{"compound": "IrTiO4(010) slab", "space_group": "Cmmm", "system": "9.7 Å thin film", "method": "DFT-r2SCAN", "WF [eV]": 5.96}
{"compound": "tetragonal TiSrO3(100) slab", "space_group": "I4/mcm", "system": "11.0 Å thin film", "method": "DFT-PBEsol", "surface energy σ [J m⁻²]": 1.07}
{"compound": "CoTe2", "space_group": "Pnnm", "method": "DFT-r2SCAN", "electronic density of states near the Fermi level (within about 0.4 eV) [states/eV per atom]": 0.765}
{"compound": "MoPBr", "system": "neutral phosphorus-on-bromine antisite defect in a sheet, 36-atom simulation cell", "method": "DFT-PBE", "vertical height h between the lowest and highest atoms [Å]": 3.496, "avg. 1NN radial relaxation around the defect (+ outward, − inward) [Å]": 0.054, "maximum host-atom displacement [Å]": 0.093}
{"compound": "L10 PdAu", "space_group": "P4/mmm", "method": "DFT-PBE", "average electron speed at the Fermi level [10⁵ m/s]": 5.098}
{"compound": "rutile VO2(100) slab", "system": "4.6 Å thin film", "method": "DFT (LDA)", "WF [eV]": 5.91, "experimental value": "VO2 (P21/c): work function = 4.81 eV"}
{"compound": "ordered Ge0.5Si2.5N4", "space_group": "I-4", "system": "neutral vacancy on the nitrogen sublattice (next to 1 Ge and 2 Si), 28-atom cell, chemical potentials of the pure elements", "method": "DFT (LDA)", "E_f [eV]": 4.68}
{"compound": "BiSb3Sn4O14", "space_group": "R-3m", "method": "BLYP", "harmonic mean of the directional hole effective masses [m_0]": 3.077}